Relaxed structures from a DFT study of N on Si's site at the Si core of the Frank partial of vacancy type in SiC (P63mc)

They can include metastable forms and reference structures, such as a clean host or a free molecule. Learned potentials proposed many of the starting structures, and made any amorphous part.

The defect in the dipole's cell (C360NSi359, net moment 1 μB), relaxed in r2SCAN:
720
Lattice="15.9459 -19.0004 0.0069 16.0182 19.0004 0.1043 0 0 12.3107" pbc="T T T"
Si 21.267 -10.877 0.048
C 15.934 -9.077 0.034
C 21.255 -8.987 0.057
Si 19.474 -8.431 0.052
Si 24.797 -8.019 0.07
C 14.193 -6.493 0.053
C 19.481 -6.543 0.075
C 24.798 -6.143 0.07
Si 15.978 -5.932 0.07
Si 21.236 -5.855 0.079
C 16.025 -4.061 0.105
C 21.252 -3.99 0.099
C 10.706 -3.711 0.069
Si 17.789 -3.439 0.111
Si 12.545 -3.338 0.104
Si 22.987 -3.283 0.078
C 17.864 -1.565 0.146
Si 21.332 -0.919 0.137
C 8.989 2.868 0.121
Si 21.255 3.976 0.141
C 10.689 5.611 0.118
Si 7.12 5.753 0.068
C 21.28 5.835 0.112
C 16.01 5.932 0.124
Si 12.457 6.383 0.12
Si 17.771 6.57 0.116
C 7.129 7.662 0.068
C 12.467 8.263 0.098
C 17.768 8.462 0.093
Si 10.659 8.695 0.09
Si 15.991 9.081 0.092
C 10.661 10.58 0.071
C 12.687 -1.512 0.186
Si 10.978 -0.869 0.236
Si 16.125 -0.936 0.158
C 16.123 0.93 0.19
Si 14.387 1.552 0.206
Si 19.534 1.55 0.207
C 14.293 3.412 0.163
C 19.494 3.419 0.153
Si 10.733 3.751 0.155
Si 16.031 4.058 0.152
C 11.041 0.919 0.294
C 21.279 0.914 0.268
Si 9.221 1.026 0.399
Si 6.357 0.23 1.224
C 4.496 -0.358 1.345
C 7.998 -3.321 1.408
C 2.631 -2.903 1.445
Si 4.459 -2.307 1.419
Si 0.799 0.324 1.425
C 16.789 -16.753 1.47
C 18.621 -14.199 1.522
C 13.23 -14.05 1.504
Si 15.031 -13.494 1.516
Si 20.409 -13.514 1.55
C 15.04 -11.575 1.545
C 9.727 -11.123 1.521
Si 13.281 -10.834 1.539
C 7.945 -8.399 1.504
Si 11.512 -8.156 1.541
C 6.165 -5.68 1.478
Si 7.97 -5.229 1.464
C 30.906 -0.305 1.537
Si 27.291 0.514 1.492
C 6.351 2.288 1.481
Si 2.67 2.879 1.47
C 20.403 -11.583 1.577
Si 18.609 -10.995 1.564
C 18.598 -9.095 1.583
C 13.263 -8.94 1.558
C 23.927 -8.733 1.605
Si 16.829 -8.458 1.579
Si 22.123 -8.288 1.599
C 16.841 -6.569 1.606
C 22.127 -6.413 1.615
C 11.517 -6.272 1.559
Si 18.607 -5.937 1.616
Si 13.336 -5.836 1.593
Si 23.876 -5.66 1.607
C 18.639 -4.064 1.644
C 13.393 -3.986 1.639
C 23.863 -3.82 1.612
Si 15.177 -3.42 1.65
Si 20.389 -3.405 1.645
Si 9.816 -3.013 1.611
C 29.115 -2.924 1.57
Si 25.475 -2.817 1.611
Si 24.057 -0.864 1.629
C 27.36 2.5 1.568
Si 29.193 3.013 1.578
Si 8.039 3.312 1.633
Si 23.901 3.709 1.601
C 8.031 5.224 1.62
C 23.941 5.578 1.612
Si 25.752 5.972 1.606
Si 9.778 6.106 1.648
Si 20.418 6.499 1.645
C 9.798 7.991 1.631
Si 7.983 8.386 1.609
C 15.121 8.428 1.635
C 20.419 8.382 1.624
Si 23.996 8.709 1.613
Si 13.327 8.951 1.633
Si 18.657 9.074 1.627
C 13.317 10.853 1.61
C 18.643 10.973 1.608
Si 11.508 11.32 1.606
Si 22.203 11.408 1.605
Si 16.86 11.634 1.606
C 11.493 13.243 1.596
C 16.844 13.556 1.585
Si 13.22 14.1 1.585
Si 18.641 14.172 1.578
Si 14.979 16.757 1.556
C 15.271 -1.555 1.696
C 20.473 -1.544 1.679
Si 13.545 -0.916 1.723
Si 18.719 -0.94 1.69
C 18.697 0.926 1.741
Si 16.957 1.562 1.727
C 11.678 3.324 1.706
C 22.105 3.318 1.686
C 16.896 3.439 1.694
Si 13.409 3.994 1.696
Si 18.642 4.053 1.688
C 13.371 5.846 1.663
C 18.642 5.928 1.658
Si 15.124 6.541 1.658
C 9.948 -1.18 1.804
C 13.565 0.927 1.755
Si 11.826 1.509 1.807
Si 22.124 1.493 1.824
C 8.763 -0.069 2.048
N 23.823 0.878 2.141
C 7.282 -0.56 2.612
Si 7.181 -2.512 2.902
Si 3.571 0.306 2.918
C 14.05 -16.694 3.008
Si 15.881 -16.098 3.015
C 15.917 -14.174 3.049
Si 12.372 -13.32 3.048
Si 8.846 -7.858 3.043
C 8.831 -5.957 3.021
Si 5.314 -4.951 3.009
C 5.347 -3.006 2.969
C 1.725 -0.325 2.955
C 3.591 2.238 3.001
Si 5.408 2.91 3.028
Si 17.716 -13.555 3.064
C 17.718 -11.636 3.095
C 12.376 -11.403 3.073
Si 15.942 -10.972 3.089
Si 21.267 -10.877 3.123
Si 10.633 -10.583 3.062
C 15.934 -9.077 3.11
C 21.255 -8.986 3.131
C 10.598 -8.689 3.072
Si 14.176 -8.372 3.103
Si 19.473 -8.433 3.129
Si 24.798 -8.02 3.143
C 14.192 -6.493 3.129
C 24.8 -6.144 3.142
Si 15.978 -5.932 3.148
Si 10.659 -5.576 3.097
Si 26.512 -5.224 3.134
C 10.706 -3.711 3.146
C 26.479 -3.272 3.128
Si 28.172 -2.318 3.108
C 28.113 -0.27 3.059
Si 29.989 0.356 3.082
Si 26.536 3.282 3.124
C 5.386 4.875 3.081
C 26.583 5.209 3.142
Si 7.12 5.753 3.146
Si 23.08 6.305 3.145
C 7.129 7.662 3.144
C 23.08 8.185 3.149
C 10.662 10.579 3.145
C 21.306 10.839 3.146
C 15.975 10.984 3.149
Si 14.175 11.56 3.145
Si 19.54 11.582 3.143
C 14.149 13.501 3.126
C 19.53 13.504 3.121
Si 15.932 14.19 3.12
C 15.908 16.118 3.098
Si 17.732 16.75 3.086
C 19.478 -6.547 3.152
Si 21.232 -5.863 3.157
C 16.024 -4.062 3.183
C 21.242 -4.005 3.178
Si 17.787 -3.439 3.189
Si 12.545 -3.338 3.182
Si 22.976 -3.317 3.161
C 17.862 -1.566 3.225
C 23.081 -1.475 3.159
Si 16.124 -0.936 3.237
Si 21.327 -0.931 3.239
C 24.519 1.428 3.2
C 8.989 2.868 3.198
C 24.692 2.933 3.161
C 14.292 3.412 3.239
C 19.497 3.416 3.229
Si 10.733 3.751 3.232
Si 21.257 3.974 3.224
Si 16.031 4.058 3.229
C 10.689 5.611 3.195
C 21.281 5.834 3.183
C 16.01 5.932 3.201
Si 12.457 6.382 3.197
Si 17.771 6.57 3.193
C 12.467 8.262 3.176
C 17.768 8.462 3.17
Si 10.659 8.695 3.166
Si 21.325 8.946 3.158
Si 15.991 9.081 3.17
C 12.687 -1.512 3.264
Si 10.978 -0.869 3.313
C 16.122 0.93 3.266
Si 19.546 1.546 3.289
Si 14.387 1.552 3.283
C 11.041 0.919 3.372
C 21.299 0.91 3.352
Si 9.221 1.026 3.476
Si 6.357 0.23 4.302
C 25.204 0.562 4.302
C 4.496 -0.358 4.423
C 16.789 -16.753 4.548
Si 7.97 -5.228 4.542
C 7.998 -3.321 4.486
C 2.631 -2.903 4.523
Si 4.459 -2.307 4.497
Si 0.8 0.324 4.506
Si 27.18 0.554 4.531
Si 2.67 2.879 4.548
C 18.621 -14.199 4.599
C 13.234 -14.043 4.581
Si 15.033 -13.49 4.592
Si 20.409 -13.514 4.627
C 15.041 -11.573 4.622
C 9.731 -11.111 4.599
Si 18.609 -10.995 4.641
Si 13.283 -10.831 4.615
C 13.263 -8.938 4.633
C 7.944 -8.396 4.581
Si 11.512 -8.155 4.617
C 11.517 -6.272 4.636
C 6.165 -5.679 4.556
C 29.116 -2.928 4.649
Si 24.188 -1.056 4.597
C 30.912 -0.306 4.62
C 6.351 2.288 4.558
C 27.377 2.519 4.646
Si 14.979 16.756 4.635
C 20.404 -11.583 4.653
C 18.598 -9.096 4.661
C 23.927 -8.736 4.681
Si 16.828 -8.459 4.657
Si 22.12 -8.297 4.677
C 16.841 -6.57 4.683
C 22.12 -6.428 4.692
Si 18.606 -5.938 4.694
Si 13.336 -5.836 4.67
Si 23.87 -5.696 4.689
C 18.637 -4.066 4.722
C 13.393 -3.986 4.717
C 23.852 -3.879 4.69
Si 15.177 -3.42 4.728
Si 20.386 -3.406 4.723
Si 9.816 -3.013 4.689
Si 25.489 -2.927 4.681
Si 29.197 3.023 4.657
Si 8.039 3.312 4.711
Si 23.879 3.787 4.688
C 8.031 5.224 4.697
C 23.936 5.631 4.675
C 13.371 5.846 4.741
C 18.642 5.929 4.734
Si 25.755 5.989 4.686
Si 9.778 6.105 4.726
Si 15.125 6.54 4.736
Si 20.418 6.499 4.72
C 9.799 7.99 4.708
Si 7.984 8.384 4.685
C 15.122 8.427 4.713
C 20.42 8.383 4.7
Si 23.995 8.712 4.689
Si 13.328 8.95 4.71
Si 18.657 9.074 4.704
C 13.317 10.852 4.688
C 18.643 10.973 4.686
Si 11.508 11.317 4.68
Si 22.203 11.409 4.682
Si 16.859 11.634 4.683
C 11.491 13.24 4.665
C 16.843 13.556 4.663
Si 13.219 14.097 4.662
Si 18.641 14.172 4.655
C 15.27 -1.555 4.774
C 20.462 -1.546 4.768
Si 13.545 -0.915 4.801
Si 18.714 -0.94 4.772
C 13.565 0.927 4.832
C 18.695 0.926 4.815
Si 16.957 1.562 4.802
C 11.678 3.324 4.783
C 22.095 3.349 4.768
C 16.895 3.439 4.77
Si 13.409 3.994 4.773
Si 18.642 4.053 4.764
C 9.948 -1.18 4.881
Si 11.826 1.509 4.885
Si 22.183 1.503 4.94
C 8.763 -0.068 5.125
C 7.283 -0.56 5.69
Si 24.464 1.275 5.917
C 5.347 -3.006 6.046
Si 7.181 -2.512 5.979
C 1.727 -0.325 6.034
Si 3.572 0.305 5.996
C 14.047 -16.694 6.084
Si 15.879 -16.099 6.093
C 15.916 -14.174 6.126
Si 17.715 -13.555 6.142
Si 12.385 -13.302 6.126
Si 10.637 -10.577 6.141
Si 8.846 -7.857 6.121
C 8.831 -5.956 6.099
Si 5.314 -4.951 6.087
C 28.051 -0.266 6.105
Si 29.964 0.356 6.147
C 3.591 2.238 6.079
Si 5.407 2.91 6.106
C 17.718 -11.637 6.173
C 12.384 -11.39 6.151
Si 15.943 -10.971 6.167
Si 21.266 -10.88 6.202
C 15.934 -9.076 6.188
C 21.253 -8.991 6.21
C 10.599 -8.685 6.151
Si 14.176 -8.371 6.18
Si 19.473 -8.433 6.206
Si 24.8 -8.031 6.223
C 14.192 -6.493 6.207
C 19.48 -6.545 6.229
C 24.802 -6.161 6.225
Si 15.978 -5.932 6.225
Si 21.235 -5.861 6.233
Si 10.659 -5.576 6.175
Si 26.518 -5.249 6.216
C 10.707 -3.711 6.224
Si 22.987 -3.306 6.219
C 26.488 -3.318 6.21
Si 28.157 -2.325 6.179
C 23.141 -1.409 6.195
C 24.705 3.089 6.192
Si 26.548 3.321 6.198
C 5.386 4.875 6.159
C 26.605 5.241 6.22
Si 7.12 5.752 6.223
Si 23.075 6.321 6.225
C 7.13 7.661 6.222
C 23.078 8.195 6.228
C 17.769 8.463 6.247
Si 10.661 8.692 6.244
Si 21.323 8.95 6.235
Si 15.992 9.081 6.247
C 10.665 10.575 6.223
C 21.305 10.841 6.223
C 15.975 10.984 6.226
Si 14.175 11.558 6.223
Si 19.539 11.584 6.221
C 14.148 13.499 6.203
C 19.529 13.504 6.199
Si 15.931 14.189 6.198
C 15.908 16.117 6.176
Si 17.732 16.75 6.164
C 16.024 -4.062 6.261
C 21.249 -3.996 6.252
Si 17.786 -3.439 6.267
Si 12.545 -3.338 6.26
C 17.859 -1.566 6.306
C 12.687 -1.512 6.342
Si 16.123 -0.935 6.315
Si 21.343 -0.913 6.303
C 16.122 0.931 6.342
C 8.989 2.868 6.276
C 14.292 3.412 6.317
C 19.489 3.42 6.308
Si 10.733 3.751 6.31
Si 21.247 3.982 6.3
Si 16.031 4.058 6.306
C 10.689 5.611 6.273
C 21.277 5.844 6.262
C 16.01 5.932 6.278
Si 12.458 6.381 6.275
Si 17.771 6.57 6.27
C 12.469 8.26 6.254
Si 10.978 -0.869 6.391
C 11.042 0.919 6.449
C 21.264 0.915 6.433
Si 19.533 1.549 6.366
Si 14.386 1.552 6.36
Si 9.222 1.026 6.554
Si 6.358 0.23 7.38
C 4.497 -0.358 7.501
C 25.274 0.447 7.472
C 16.788 -16.753 7.625
C 6.165 -5.679 7.634
Si 7.97 -5.229 7.62
C 7.998 -3.321 7.564
C 2.631 -2.903 7.601
Si 4.459 -2.307 7.574
Si 0.794 0.323 7.579
Si 27.192 0.526 7.628
C 6.351 2.288 7.636
Si 2.669 2.878 7.626
C 18.62 -14.199 7.677
C 13.237 -14.042 7.659
Si 15.034 -13.49 7.67
Si 20.409 -13.515 7.705
C 15.043 -11.572 7.7
C 20.403 -11.585 7.732
C 9.732 -11.106 7.677
Si 18.609 -10.995 7.719
Si 13.286 -10.827 7.694
C 18.598 -9.095 7.739
C 13.264 -8.935 7.713
Si 16.829 -8.458 7.735
C 7.944 -8.394 7.66
Si 11.512 -8.153 7.697
C 11.517 -6.271 7.714
Si 13.336 -5.836 7.749
C 29.111 -2.928 7.723
Si 24.218 -1.1 7.694
C 30.897 -0.306 7.69
C 27.372 2.515 7.72
Si 29.193 3.022 7.733
Si 23.878 3.794 7.743
C 11.494 13.229 7.75
C 16.843 13.556 7.74
Si 13.218 14.095 7.739
Si 18.64 14.172 7.733
Si 14.974 16.756 7.71
C 23.926 -8.739 7.761
Si 22.119 -8.3 7.755
C 16.841 -6.569 7.761
C 22.117 -6.432 7.769
Si 18.607 -5.937 7.771
Si 23.864 -5.701 7.762
C 18.641 -4.064 7.798
C 13.393 -3.986 7.795
C 23.839 -3.882 7.761
Si 15.177 -3.42 7.806
Si 20.391 -3.404 7.798
Si 9.816 -3.013 7.766
Si 25.492 -2.965 7.755
C 20.478 -1.544 7.835
Si 18.721 -0.938 7.845
Si 8.039 3.312 7.789
C 16.892 3.44 7.849
C 22.092 3.355 7.84
Si 18.638 4.055 7.842
C 8.031 5.224 7.775
C 23.935 5.64 7.752
C 13.372 5.846 7.819
C 18.641 5.931 7.813
Si 25.756 5.996 7.762
Si 9.778 6.105 7.803
Si 15.126 6.54 7.814
Si 20.416 6.505 7.799
C 9.799 7.99 7.786
Si 7.984 8.382 7.764
C 15.123 8.426 7.791
C 20.419 8.387 7.779
Si 23.995 8.715 7.769
Si 13.329 8.948 7.788
Si 18.656 9.075 7.782
C 13.319 10.849 7.766
C 18.642 10.974 7.764
Si 11.51 11.311 7.761
Si 22.202 11.41 7.76
Si 16.859 11.634 7.761
C 15.269 -1.554 7.852
Si 13.544 -0.915 7.879
C 13.566 0.928 7.91
C 18.686 0.927 7.894
Si 16.952 1.562 7.881
C 11.678 3.324 7.861
Si 13.409 3.994 7.852
C 9.948 -1.18 7.959
Si 11.826 1.509 7.963
Si 22.165 1.506 8.005
C 8.763 -0.068 8.203
C 7.283 -0.56 8.768
Si 24.491 1.263 8.964
C 5.347 -3.006 9.124
Si 7.181 -2.512 9.057
C 1.725 -0.325 9.108
Si 3.571 0.305 9.072
C 14.047 -16.694 9.161
Si 15.878 -16.099 9.17
C 15.917 -14.174 9.204
Si 17.716 -13.555 9.22
Si 12.384 -13.304 9.202
C 12.384 -11.39 9.228
Si 15.943 -10.971 9.245
Si 10.637 -10.578 9.22
C 10.599 -8.686 9.23
Si 8.846 -7.858 9.2
C 8.831 -5.957 9.178
Si 5.314 -4.951 9.165
C 28.074 -0.271 9.191
Si 29.969 0.354 9.226
C 3.59 2.238 9.156
Si 5.407 2.91 9.184
C 5.386 4.875 9.237
Si 17.731 16.75 9.24
C 17.719 -11.636 9.251
Si 21.266 -10.88 9.28
C 15.935 -9.076 9.267
C 21.253 -8.991 9.289
Si 14.177 -8.37 9.259
Si 19.473 -8.432 9.285
Si 24.798 -8.027 9.303
C 14.193 -6.492 9.285
C 19.479 -6.545 9.307
C 24.797 -6.154 9.303
Si 15.979 -5.932 9.303
Si 21.234 -5.861 9.311
Si 10.659 -5.576 9.253
Si 26.518 -5.25 9.298
C 16.026 -4.061 9.339
C 21.248 -3.996 9.329
C 10.706 -3.711 9.302
Si 17.789 -3.439 9.343
Si 12.545 -3.338 9.338
Si 22.985 -3.308 9.298
C 26.489 -3.32 9.293
Si 28.161 -2.326 9.258
C 23.145 -1.414 9.269
C 24.702 3.08 9.251
Si 26.547 3.315 9.269
C 26.604 5.237 9.295
Si 7.12 5.753 9.302
C 21.277 5.847 9.339
Si 23.077 6.317 9.304
Si 17.771 6.571 9.349
C 7.129 7.661 9.301
C 23.079 8.193 9.307
C 12.468 8.261 9.331
C 17.769 8.463 9.326
Si 10.66 8.694 9.323
Si 21.324 8.949 9.315
Si 15.992 9.081 9.326
C 10.663 10.578 9.304
C 21.305 10.841 9.302
C 15.974 10.984 9.305
Si 14.174 11.559 9.301
Si 19.54 11.583 9.299
C 14.147 13.5 9.282
C 19.53 13.504 9.277
Si 15.93 14.189 9.275
C 15.906 16.118 9.252
C 17.863 -1.565 9.379
C 12.687 -1.512 9.42
Si 16.125 -0.935 9.392
Si 21.348 -0.914 9.374
C 16.121 0.93 9.422
Si 14.386 1.552 9.439
Si 19.53 1.551 9.438
C 8.989 2.868 9.354
C 14.292 3.412 9.396
C 19.489 3.421 9.384
Si 10.733 3.751 9.388
Si 21.246 3.987 9.373
Si 16.031 4.058 9.385
C 10.689 5.611 9.351
C 16.01 5.932 9.357
Si 12.458 6.382 9.353
Si 10.977 -0.869 9.469
C 11.042 0.919 9.527
C 21.261 0.915 9.502
Si 9.222 1.026 9.632
Si 6.357 0.23 10.457
C 25.283 0.438 10.516
C 7.998 -3.321 10.641
C 4.495 -0.358 10.578
C 16.788 -16.753 10.703
C 13.235 -14.045 10.736
Si 15.033 -13.491 10.748
C 7.944 -8.399 10.739
C 6.165 -5.68 10.712
Si 7.97 -5.229 10.698
C 2.631 -2.903 10.678
Si 4.459 -2.307 10.652
Si 0.799 0.323 10.656
Si 27.194 0.525 10.703
C 6.351 2.288 10.714
Si 2.669 2.879 10.703
C 18.621 -14.199 10.755
Si 20.409 -13.514 10.783
C 15.042 -11.574 10.778
C 20.403 -11.583 10.81
C 9.732 -11.114 10.754
Si 18.609 -10.994 10.797
Si 13.285 -10.83 10.772
C 18.598 -9.095 10.817
C 13.264 -8.937 10.791
C 23.926 -8.734 10.84
Si 16.829 -8.458 10.813
Si 22.119 -8.296 10.833
Si 11.512 -8.155 10.775
C 16.842 -6.569 10.839
C 22.117 -6.428 10.848
C 11.517 -6.272 10.792
Si 18.608 -5.937 10.85
Si 13.336 -5.836 10.827
Si 23.861 -5.691 10.842
C 23.835 -3.87 10.845
Si 9.816 -3.013 10.844
Si 25.487 -2.953 10.833
C 29.113 -2.929 10.802
Si 24.216 -1.093 10.777
C 30.908 -0.306 10.766
C 27.373 2.508 10.795
Si 29.192 3.02 10.808
Si 23.881 3.769 10.818
C 23.937 5.622 10.832
Si 25.756 5.985 10.84
Si 7.983 8.385 10.842
Si 23.996 8.708 10.849
C 13.316 10.853 10.844
C 18.643 10.973 10.842
Si 11.507 11.319 10.844
Si 22.203 11.408 10.838
Si 16.859 11.634 10.839
C 11.489 13.243 10.838
C 16.843 13.556 10.818
Si 13.219 14.098 10.818
Si 18.641 14.172 10.811
Si 14.977 16.756 10.788
C 18.642 -4.064 10.877
C 13.394 -3.986 10.872
Si 15.177 -3.42 10.883
Si 20.392 -3.404 10.876
C 15.271 -1.555 10.929
C 20.476 -1.544 10.905
Si 18.719 -0.939 10.92
Si 8.039 3.312 10.867
C 11.678 3.325 10.939
C 16.895 3.439 10.927
C 22.088 3.357 10.912
Si 13.409 3.994 10.93
Si 18.641 4.054 10.92
C 8.031 5.224 10.853
C 13.371 5.846 10.897
C 18.642 5.93 10.892
Si 9.778 6.106 10.881
Si 15.125 6.54 10.892
Si 20.419 6.5 10.879
C 9.798 7.991 10.864
C 15.122 8.428 10.869
C 20.42 8.383 10.859
Si 13.327 8.951 10.866
Si 18.657 9.074 10.861
C 9.948 -1.18 11.037
Si 13.545 -0.915 10.956
C 13.565 0.927 10.989
C 18.692 0.927 10.973
Si 11.826 1.509 11.041
Si 16.955 1.562 10.96
Si 22.161 1.509 11.055
C 8.763 -0.068 11.281
C 7.282 -0.56 11.845
Si 24.415 1.216 11.98
Si 7.18 -2.512 12.135
C 14.047 -16.695 12.239
Si 15.88 -16.098 12.248
Si 5.314 -4.951 12.242
C 5.347 -3.006 12.202
C 1.726 -0.325 12.187
Si 3.571 0.306 12.151
C 3.591 2.238 12.234
C 15.915 -14.174 12.282
Si 17.715 -13.555 12.297
Si 12.378 -13.313 12.279
C 17.718 -11.637 12.329
C 12.381 -11.397 12.305
Si 15.942 -10.972 12.323
Si 10.635 -10.584 12.297
C 10.598 -8.69 12.308
Si 14.176 -8.372 12.337
Si 8.846 -7.858 12.277
C 8.831 -5.957 12.255
Si 10.659 -5.577 12.33
Si 28.167 -2.319 12.335
C 28.093 -0.277 12.257
Si 29.983 0.356 12.301
Si 5.407 2.91 12.261
C 24.704 3.028 12.336
Si 26.54 3.289 12.342
C 5.386 4.875 12.315
C 15.908 16.118 12.33
Si 17.732 16.75 12.318
Si 26.51 -5.224 12.386
C 26.472 -3.269 12.387
C 23.129 -1.387 12.362
C 26.6 5.218 12.374
Si 23.084 6.294 12.387
C 23.082 8.178 12.388
Si 21.326 8.944 12.394
C 21.307 10.837 12.38
C 15.975 10.984 12.382
Si 14.175 11.561 12.379
Si 19.541 11.582 12.376
C 14.149 13.501 12.36
C 19.53 13.503 12.354
Si 15.932 14.19 12.353
